amorphous SiO2 with 4.1 OH per nm², band of the twist of CH2 bonded to C and N (2 modes per cell) at the reacting site after the step O-H* + O-Hf(NEtMe)3* → (O)2Hf(NEtMe)2* + HNEtMe (earlier: Hf(NEtMe)4 binds at O-H and loses NEtMe as HNEtMe), 1.5 nm² cell
functional: r2SCAN+rVV10
remark: one small patch, and a learned potential made the glass; the product may have lower forms
share of the named motion in the band: 54 %